Computed values

PBEsol + Boltzmann transport with a constant mean free path predicts that Li2AuTl (F-43m) (r2SCAN structure) (remark: not checked against measurements; the lattice has imaginary phonons at 295 K in one or more functionals) has a transverse ordinary magnetoresistance Δρ/ρ_0 (three-axis mean, B × mean free path = 100 T·nm) of 0.28 %, a transverse ordinary magnetoresistance Δρ/ρ_0 (three-axis mean, B × mean free path = 1000 T·nm) of 15 %, an orbital contribution to the longitudinal magnetoresistance at Bλ = 100 T nm, averaged over x, y and z of 0.20 % and an orbital contribution to the longitudinal magnetoresistance at Bλ = 1000 T nm, averaged over x, y and z of 9.8 %.

transition-state theory on optB88-vdW//r2SCAN+rVV10 gives tetrakis(dimethylamido)molybdenum adsorbed on a full inhibitor layer of acetic acid (bound by AcOH + OH* → C2H3O2* + H2O; 3.4 per nm²), less one molecule per cell, on amorphous SiO2 with 4.1 OH per nm² (1.45 nm² cell, gas at 10 Pa) (remark: not checked against measurements; one patch of a glass that a learned potential made; the slab has a lower form; with estimated vibrations) a log₁₀ of the equilibrium fractional surface coverage of the undissociated molecule at 250 °C, reactions excluded of -9.4.

r2SCAN predicts that an In atom (bonded to 6 O; 2.70 Å from the defect) at an O vacancy holding two H (charge +2; as one H on metal and a hydroxyl; the missing O was bonded to 1 In and 2 Ga; nearest metals Ga at 1.8 Å, In at 2.1 Å, Ga at 2.2 Å, In at 3.3 Å and Ga at 3.6 Å) in amorphous In-Ga-O with In:Ga = 1:2 (remark: such values missed their lab check, which had only other elements; a learned potential made the glass; the structure isn't a minimum in HSE06) has a quadrupole coupling constant C_Q of ¹¹⁵In of -157 MHz and an EFG asymmetry parameter η of 0.72.

r2SCAN+rVV10 with HSE06 band edges gives chromium at an interstitial site in cubic ZnTe (in the growth that favours it most, with chemical potentials relative to the elements of 0 eV for Cr) (remark: a lower state may be missing; the guest may have taken a host atom's site; not checked against measurements) a defect formation energy at the valence band maximum (q = 0) of 2.31 eV.

RPBE//rev-vdW-DF2 gives MoOF3(ads) → MoOF2(ads) + F(ads) on the Mo(110) surface (remark: this method puts whole depositions too far uphill) a reaction energy at infinite separation of the adsorbed species of 0.00 eV.

ωB97M-V//ωB97X-D3(BJ) gives the gas-phase ion-pair formation e⁻ + Fe(CO)4(CNMe) → Fe(CO)4⁺ + CNMe⁻ (as loosely held pieces) + e⁻ (CNMe: methyl isocyanide) (remark: not checked against measurements; far from the other functionals; the double hybrid and the other functionals disagree; a ground state's spin is unsure) a thermochemical threshold E_th(0 K) of 8.76 eV.

PBE0-D3(BJ)//ωB97X-D3(BJ) gives the gas-phase ion-pair formation e⁻ + RuOBr3 → RuBr3⁺ + O⁻ + e⁻ (remark: not checked against measurements; a ground state's spin is unsure) a thermochemical threshold E_th(0 K) of 11.78 eV.

optB88-vdW//rev-vdW-DF2 gives AlHCl on Al/Ir-terminated IrAl(110) (remark: the same calculation in rev-vdW-DF2 missed its lab check; a bond is so stretched that an adsorbate may be little more than its pieces) an E_f relative to Al(s) and HCl(g) of -3.47 eV.

r2SCAN+rVV10 gives a C atom (bonded to 2 C and N) of intact adsorbed aniline on Ru(0001), with a quarter layer of O in hcp hollows (2×2) (coverage 0.99 per nm²) a bond length d(C-C) of 1.39 Å, a d(C–N) of 1.43 Å and a z − z(top heavy atom of the adsorbate-free surface) of 1.9 Å.

PBE0-D3(BJ) gives gaseous PH2(OEt) a dipole moment μ of 1.90 D, an orbital energy of the HOMO of -7.44 eV, a calculated HOMO–LUMO gap of 7.11 eV, a ZPE of 232.0 kJ/mol, a standard molar entropy S°_m(298 K) of 313 J/(mol K) and an ω of the strongest IR band (harmonic) of 2309 1/cm.

r2SCAN predicts that an O atom (bonded to 2 Ga and 1 Zn at 1.80 to 1.95 Å) in amorphous InGaZnO4 of low density (4.75 g/cm³) (defect-free, quenched sample 3) (remark: such values missed their lab check; a learned potential made the glass) has a ¹⁷O quadrupolar coupling constant C_Q of 5.75 MHz and an EFG asymmetry parameter η of 0.14.

r2SCAN+rVV10 gives a C atom (in C4H12NSi; bonded to 3 H and N; one of 2 alike) of reacted SiMe2(NMe2)2 (split into C4H12NSi (on Al and N) and C2H6N (on Al)) on AlN(10-10) (clean surface) (coverage 1.08 per nm²) (remark: other products may be lower) a d(C–H) of 1.09 Å, a d(C–N) of 1.48 Å and a z − z(top heavy atom of the adsorbate-free surface) of 2.7 Å.

rev-vdW-DF2 gives As in place of one Sc atom in the top plane of the Sc-terminated ScSi(010) surface (axes c < a < b, As relaxes off the site) (remark: this method missed its lab check on pure metals; metastable, as the impurity lies over 1 eV lower away from the site) an energy change on replacing one scandium atom with arsenic drawn from gaseous AsH3 less 3/2 H2, the removed atom going to solid scandium of 0.92 eV and an energy of segregation from the corresponding site 4.8 Å deep to this site (negative if favorable) of -1.17 eV.

a collision-limit estimate on ωB97M-V//PBE0-D3(BJ) with Lindemann falloff predicts that the gas-phase reaction NbI3 → NbI2 + I (remark: not checked against measurements) has a log10 of an upper bound on the rate constant in s⁻¹ at 300 °C, in 100 Pa of N2 of -11.3.

r2SCAN gives Fe substituting for Ru at the (110) antiphase boundary in RuAl (Pm-3m) (with a shift of 1/2[1-11], after sliding sideways from the ideal structure) a magnetic moment of Fe at the site nearest the fault plane of 2.58 μ_B and a μ(Fe) far from the fault of 2.78 μ_B.

optB88-vdW//rev-vdW-DF2 predicts that the reaction Mo((CH3)3CN)2(HN(CH3)2)N* → Mo((CH3)3CN)2N* + HN(CH3)2* on Mo/N-terminated β-Mo2N(001) (remark: the same calculation in rev-vdW-DF2 missed its lab check; the program warned about an electronic state) has an activation energy from the adsorbed reactant of 0.21 eV.

B2GP-PLYP-D3(BJ)//ωB97X-D3(BJ) predicts that the gas-phase EI fragmentation pathway ZrCl(NH2) + e⁻ → [ZrCl]⁺ + NH2 + 2e⁻ (remark: not checked against measurements; a ground state's spin is unsure) has a thermochemical threshold E_th(0 K) of 11.00 eV.

rev-vdW-DF2//r2SCAN+rVV10 gives Al(NMe2)3 adsorbed on Si(100)-(2×1), with one OH and one H on each dimer, and every OH on the same side of the row (coverage 0.85 per nm², reacted: AlC6H19N3 (with H from the surface, on O)) (remark: not checked against measurements; counts from the monomer, though the vapour can be largely dimers; other products may be lower) a reactive chemisorption energy, gas-phase reference (negative = exothermic) of -2.86 eV.

r2SCAN predicts that bcc Nb (r2SCAN structure) has an average Fermi velocity of 6.94 ×10⁵ m/s.

r2SCAN gives the Σ99 (7 7 10)[1-10] symmetric tilt grain boundary in bcc Ta (remark: this method missed its lab check; may depend on the cell's size) a γ_GB of 1.294 J m-2 and an interfacial excess volume per unit area of 0.09 Å.

r2SCAN+rVV10 gives a freestanding (111)-oriented ZrO2 thin film 8 cation layers thick, cut from the ferroelectric orthorhombic Pca2_1 phase (polar axis c, with 4 H2O taken up on each face per 46 Å² cell) (remark: not checked against measurements) a bond length averaged over cation layer 1 counting inward from the face toward which the polarization points of 2.133 Å, a bond length averaged over cation layer 2 counting inward from the face toward which the polarization points of 2.136 Å, a bond length averaged over cation layer 3 counting inward from the face toward which the polarization points of 2.137 Å, a bond length averaged over cation layer 4 counting inward from the face toward which the polarization points of 2.138 Å, a bond length averaged over cation layer 5 counting inward from the face toward which the polarization points of 2.138 Å and a bond length averaged over cation layer 6 counting inward from the face toward which the polarization points of 2.138 Å.

r2SCAN with HSE06 band edges predicts that ruthenium at an interstitial site in cubic GaP (remark: a lower state may be missing) has a zero-phonon transition energy for electron capture by the q = +1 defect of 1.33 eV, an E_rel (e⁻ capture at q = +1) of 0.20 eV, a mean phonon energy ħω for electron capture at q = +1 of 28 meV, a lower limit of the Huang-Rhys parameter for electron capture at q = +1 of 7.2, a classical barrier for nonradiative electron capture in the +1 charge state of 1.61 eV and an emission FWHM at 300 K for electron capture in charge state +1 of 0.25 eV.

ωB97X-D3(BJ) predicts that the gas-phase ligand exchange Pt(MeCp)(CH3)3 + SiH3N(CH3)2 → Pt(N(CH3)2)(MeCp)(CH3)2 + SiH3CH3 has a d(Pt-C) for the reacting bond of reactant 1 of 2.05 Å, a Mayer bond order in reactant 1 of the Pt–C bond involved in the reaction of 0.95, a q_Hirshfeld(Pt) in the first reactant of 0.49 e, a length of the reacting Si–N bond in the second reactant of 1.72 Å, a BO_Mayer(Si–N) of the reacting bond in reactant 2 of 1.11 and a Hirshfeld atomic charge q(Si) in the second reactant of 0.34 e.

ωB97M(2)//PBE0-D3(BJ) gives the gas-phase reaction In(OtBu)3 → In(OH)(OtBu)2 + Me2C=CH2 (remark: not checked against measurements) a single-step barrier height in enthalpy at 298 K of 247.2 kJ/mol.